DFT results

formula & space group & case & method & remark & result \\
\hline
AlRuMnTi & F-43m & - & PET-OMat-S (machine-learned potential) & - & shear modulus (VRH average) 89.60 GPa; polycrystalline Young's modulus (Hill) 230.2 GPa; elastic constant C11 264.0 GPa; elastic constant C12 135.6 GPa; elastic constant C44 112.0 GPa; ν (Hill average) 0.285 \\
Ga3Al3NP3As2 & Pm & - & GFN1-xTB (tight binding) & - & B0 68 GPa \\
YCo2B2C & I4/mmm & - & r2SCAN & - & density 6.279 g/cc; avg. NN distance rNN 1.853 Å; average distance between Co and its 4 nearest neighbours 2.057 Å \\
Cu16FeBe15 & Fm-3m & - & r2SCAN & - & density of states within about 0.4 eV of the Fermi energy 0.289 states/eV per atom; spin polarization near the Fermi level -13.56 %; max. atomic spin moment ms 2.751 Bohr magnetons \\
CuIrMg4 & I422 & lead at the magnesium position (Pb_Mg), sublattice concentration 1/32 & PBEsol & - & density of states within about 0.4 eV of the Fermi energy 0.314 states/eV per atom \\
Zn3Hg4CdTe8 & Cmm2 & gallium at the zinc position (Ga_Zn) (site 2 of 2), sublattice concentration 1/6 & LDA & - & computed energy of the lowest unoccupied state relative to the highest occupied state 0.000 eV \\
Sn5S8Se2 & C2/m & - & LDA & doubtful: it includes the strain energy of another functional's geometry & ΔHf -0.45 eV atom⁻¹ \\
TaZrCrC3(010) surface & Imm2 & 4.5 Å slab & WC & - & density of states within about 0.2 eV of the Fermi energy 0.591 states/eV per atom; spin polarization near the Fermi level 46.17 %; max. atomic spin moment ms 2.247 Bohr magnetons \\
Al4Ga3ZnCa2 & P-4m2 & neutral antisite aluminum on the gallium sublattice (Al_Ga) (4-fold site), vs. pure elements, 30 atoms/cell & vdW-DF2 & doubtful: it includes the strain energy of another functional's geometry & ΔEf -0.12 eV \\
PdK2S2(100) surface & Immm & 5.4 Å slab & optB88-vdW & doubtful: it includes the strain energy of another functional's geometry & surface energy 0.99 J/m² \\
Co4Ca2Ge3P & P4mm & neutral antisite germanium on the phosphorus sublattice (Ge_P), 40-atom host supercell & r²SCAN+rVV10 & - & density of states within about 0.4 eV of the Fermi energy 0.497 states/eV per atom; spin polarization near the Fermi level 14.19 %; total spin moment ms of the cell 2.937 Bohr magnetons; max. atomic spin moment ms 0.487 Bohr magnetons \\
TiHf4N4(001) surface & I4/m & 6.8 Å slab & PBEsol & - & work function Φ 2.91 eV \\
HfZr2TiN4 & P4mm & (110) surface, 9.0 Å film & PBEsol & - & density of states within about 0.2 eV of the Fermi energy 0.444 states/eV per atom \\
Sn2GeS2Se4 & C2/m & vanadium at the tin position, sublattice concentration 1/6 & rVV10 & - & energy of substitution -0.92 eV \\
Ta4W3Ir & Pmmm & - & TM & doubtful: it includes the strain energy of another functional's geometry & ΔHf -0.23 eV atom⁻¹ \\
Ni2Fe3Mn & P4mm & - & MEAM (force field) & - & volume 11.7 A^3/atom \\
Mo2NbTaAs8 & Pm & - & mBEEF & doubtful: it includes the strain energy of another functional's geometry & excess enthalpy over a mechanical mixture of P2/m NbMoAs4 and P2/m TaMoAs4 0.044 meV per atom \\
LiCsTeBr6 & P312 & - & r²SCAN-L & - & ΔHf -1.15 eV atom⁻¹ \\
Ba4Mg3Ag & P4/mmm & (110) surface, 14.8 Å film & PBEsol & - & density of states within about 0.2 eV of the Fermi energy 0.999 states/eV per atom \\
InGa3N4 & I-42m & (100) surface, 11.6 Å film & r2SCAN & - & electron affinity χ 3.94 eV \\
ZrV2MnO6 & R3 & cadmium at the vanadium position (Cd_V) (site 1 of 2), sublattice concentration 1/8 & r2SCAN & - & lattice parameter along the a axis 5.235 Å; lattice parameter c 14.13 Å; mean dopant–neighbour distance over the 6 closest atoms 2.255 Å; atomic volume change ΔΩ/Ω0 2.072 % \\
Al5Rh6Mn(010) surface & Cmmm & 12.6 Å slab & LDA & doubtful: it includes the strain energy of another functional's geometry & surface energy 2.45 J/m² \\
HfNiAs2 & - & (001)-oriented film, thickness: approx. 13 Å, indexing: ordered cell, substitution: Bi for outermost As & HSE06 & - & computed energy band gap 0.00 eV \\
ScGa & Cmcm & (100) surface, 4.0 Å film & HISS & - & computed energy band gap 0.00 eV \\